{"compound": "H atom loss from gaseous ZnHI to form ZnI", "method": "r2SCAN-D4//ωB97X-D3(BJ)", "remark": "not checked against measurements", "bond dissociation energy at 0 K [eV]": 3.19}
{"compound": "H atom loss from gaseous C₂H₃Cl to form CHClCH", "system": "parent molecule: chloroethylene", "method": "r2SCAN-D4//ωB97X-D3(BJ)", "remark": "not checked against measurements", "bond dissociation energy at 0 K [eV]": 4.55}
{"compound": "gas-phase reaction Sr(allyl) → Sr + allyl", "method": "B2GP-PLYP-D3(BJ)//ωB97X-D3(BJ)", "remark": "not checked against measurements", "bond dissociation energy at 0 K [eV]": 1.56}
{"compound": "O atom loss from gaseous BO(OH) to form B(OH)", "method": "ωB97M-V//ωB97X-D3(BJ)", "remark": "not checked against measurements", "bond dissociation energy at 0 K [eV]": 7.63}